Simulation summary

Task: estimate the r²SCAN result for Ga$_2$AuPd$_7$ (space group No. 139).
Answer: R(450 nm) 51 %, R(550 nm) 55 %, R(633 nm) 58 % and R(650 nm) 58 %

Task: estimate the r²SCAN result for Zn$_2$Rh$_4$TiHf (space group No. 123).
Answer: R(450 nm) 51 %, R(550 nm) 39 %, R(633 nm) 54 % and R(650 nm) 55 %

Task: estimate the r²SCAN result for Ba3Cu2Zn2P4 (space group P-3m1).
Answer: R(450 nm) 36 %, R(550 nm) 40 %, R(633 nm) 40 % and R(650 nm) 40 %

Task: estimate the r²SCAN result for Al$_{12}$ZnY$_4$ (space group No. 229).
Answer: R(450 nm) 66 %, R(550 nm) 67 %, R(633 nm) 65 % and R(650 nm) 65 %

Task: estimate the r²SCAN result for Cu$_{10}$MgCa (space group No. 47).
Answer: R(450 nm) 59 %, R(550 nm) 67 %, R(633 nm) 73 % and R(650 nm) 75 %

Q: What does r²SCAN give for CuSrBaGeSi$_2$ (space group No. 69)?
A: The R(450 nm) is 41 %, the R(550 nm) is 42 %, the R(633 nm) is 39 % and the R(650 nm) is 39 %.

Task: estimate the r²SCAN result for Ni6RhIr (space group P-6m2).
Answer: R(450 nm) 67 %, R(550 nm) 68 %, R(633 nm) 69 % and R(650 nm) 70 %

Q: What does r²SCAN give for SnAgCa (space group No. 187)?
A: The R(450 nm) is 57 %, the R(550 nm) is 49 %, the R(633 nm) is 47 % and the R(650 nm) is 48 %.

Q: What does r2SCAN+rVV10 give for CH5S (space group Cc)?
A: The R(450 nm) is 20 %, the R(550 nm) is 35 %, the R(633 nm) is 35 % and the R(650 nm) is 35 %.

Task: estimate the r²SCAN result for Heusler GaZrNi$_2$ (space group No. 225).
Answer: R(450 nm) 45 %, R(550 nm) 44 %, R(633 nm) 49 % and R(650 nm) 47 %

Task: estimate the r²SCAN result for AlAuNiZr (space group No. 186).
Answer: R(450 nm) 52 %, R(550 nm) 48 %, R(633 nm) 44 % and R(650 nm) 43 %

Task: estimate the r²SCAN result for Sc2CuN (space group Cmcm).
Answer: R(450 nm) 38 %, R(550 nm) 40 %, R(633 nm) 43 % and R(650 nm) 44 %

Q: What does r²SCAN give for IrCoCr$_2$ (space group No. 139)?
A: The R(450 nm) is 58 %, the R(550 nm) is 62 %, the R(633 nm) is 58 % and the R(650 nm) is 58 %.

Task: estimate the r²SCAN result for Pt$_2$MgSc (space group No. 123).
Answer: R(450 nm) 54 %, R(550 nm) 63 %, R(633 nm) 64 % and R(650 nm) 63 %

Q: What does r²SCAN give for InHf$_3$CN (space group No. 164)?
A: The R(450 nm) is 48 %, the R(550 nm) is 53 %, the R(633 nm) is 53 % and the R(650 nm) is 53 %.

Task: estimate the r²SCAN result for Zn$_7$Mg$_2$ (space group No. 166).
Answer: R(450 nm) 77 %, R(550 nm) 74 %, R(633 nm) 73 % and R(650 nm) 74 %